Computed values

We ran ωB97M-V//ωB97X-D3(BJ) on the gas-phase ligand exchange Pt(CH3)3Cp + SiH3N(CH3)2 → Pt(N(CH3)2)(CH3)2Cp + SiH3CH3 (remark: not checked against measurements) and found that its activation enthalpy at 298 K relative to the separated reactants on the singlet surface is 180.2 kJ mol⁻¹. When P on O's site in monoclinic HfO2 (space group P21/c) (threefold O site, charge +1, P relaxed off the site, like an interstitial beside a vacancy) is calculated with PBEsol, the smallest eigenvalue of the on-site force-constant matrix of P is 9.5 eV/Å², the P self-force constant in the principal direction of intermediate stiffness is 13.4 eV/Å² and the on-site IFC of P (stiffest axis) is 25.7 eV/Å². We ran HSE06-D3(BJ)//r2SCAN+rVV10 on the ligand transfer F* + SiCl2(CH3)2 → Cl* + SiFCl(CH3)2, which hands Cl to a top Ga atom (originally bonded to 5 F) on GaF3 (amorphous) (lateral cell area of 1.39 nm²) (remark: not checked against measurements; one site of one small amorphous model) and found that its relative energy of the most stable bound configuration found, referenced to the separated reactants is -1.41 eV and its reaction energy from the most strongly bound state found to the separated products is 0.59 eV. We ran HSE06 on the N-decorated V_O near the interface between SiO2 and GaN(1-100) (at a depth of 0.7 Å in amorphous SiO2 from interface 1) (remark: one site in one model; shallow levels aren't counted; the defect moves or rebonds away from this site; includes a wider rearrangement of the stack) and found that its preferred charge state in the p-type limit (Fermi level at the GaN VBM) is 2 e and its q(EF = E_CBM), GaN is -1 e. We ran ωB97M-V//ωB97X-D3(BJ) on the gas-phase dissociative electron attachment e⁻ + ZrPh(OMe)3 → Zr(OMe)3 + Ph⁻ (remark: not checked against measurements) and found that its 0 K thermochemical threshold energy is 2.41 eV. When solid Al2(C11H23NO3)2(Me)2 (C11H23NO3 has SMILES COCCN(CC(C)(C)[O-])CC(C)(C)[O-]) (molecular crystal, space group P-1, Z = 1 in the primitive cell) is calculated with r2SCAN-D4//rev-vdW-DF2 (remark: the same calculation in rev-vdW-DF2 missed its lab check on differences between like compounds; melting and decomposition are ignored; this method overstates metal-organics' vapor pressures, on average over tenfold), the log₁₀(P_sat/Pa) at 25 °C is -8.4, the log₁₀(P_sat/Pa) at 200 °C is 2.3, the log₁₀(P_sat/Pa) at 250 °C is 4.0, the log₁₀(P_sat/Pa) at 300 °C is 5.5 and the equilibrium sublimation temperature at p = 1 Torr is 468 K. When an ordered monolayer of the sulfonic acid C6H6O3S (R-SO3H → RSO3* + H*, R = phenyl, H* on a surface anion) on bare wurtzite ZnO(10-10) (3.98 molecules per nm², 2 per cell) is calculated with rev-vdW-DF2 (remark: this kind of calculation missed its lab check; such tilts were far too large), the avg. tail tilt vs. surface normal is 32.5 degrees. When the gas-phase dissociative electron attachment e⁻ + SiCl3(OSiMe3) → SiCl3⁻ + OSiMe3 is calculated with CCSD(T)//ωB97X-D3(BJ) (remark: not checked against measurements), the 0 K thermochemical threshold energy is 3.10 eV.